Within HSE06, NiZrGe(001) (Pnma) (film thickness 14.6 Å) (remark: doubtful: it includes the strain energy of another functional's geometry) is found to have a surface formation energy of 2.59 J/m².
Al2Ti6O (P-3m1) was studied in PBEsol, where its formation energy equals -0.90 eV/atom.